Computed values

formula, system, functional, remark, per-cell infrared absorption intensity for light polarized normal to the surface [km/mol]
hydroxylated (101) face of α-cristobalite SiO2 with 4.9 OH nm⁻² present as single silanols, "band of the O-H stretch of weakly hydrogen-bonded OH bonded to In and Si (one mode per cell) at the reacting site before the step In-O-H* + HfCl4 → In-O-HfCl3* + HCl (earlier: InMe3 binds at O-H and loses Me as CH4, then H2O replaces the grafted group's Me with OH, releasing CH4 (twice)), 1.6 nm² cell", rev-vdW-DF2, not checked against measurements, 5.0